{"compound": "SrNi3Ge2", "space_group": "P63/mmc, hexagonal", "method": "r2SCAN meta-GGA", "ρ [g cm⁻³]": 6.83, "cohesive energy (E_coh) [eV per atom]": 4.37, "electronic density of states at the Fermi level N(E_F) [per eV per atom]": 0.43}
{"compound": "LiLa2NbO6", "space_group": "P21/c, monoclinic", "method": "GGA-PBE", "ρ [g cm⁻³]": 5.95, "energy above the lowest-energy combination of other phases [meV/atom]": 16, "cohesive energy (E_coh) [eV per atom]": 6.63}
{"compound": "gamma-MnO2", "space_group": "C2/m, monoclinic", "method": "r²SCAN+U", "ρ [g cm⁻³]": 4.97, "energy above the lowest-energy combination of other phases [meV/atom]": -68, "measured": "MnO2 (pyrolusite (beta, rutile type), P42/mnm): density = 5 g/cm³ (approximate value)"}
{"compound": "LuAuTe2", "space_group": "C2/m, monoclinic", "method": "HSE06 hybrid DFT", "calculated minimum direct band gap [eV]": 1.95}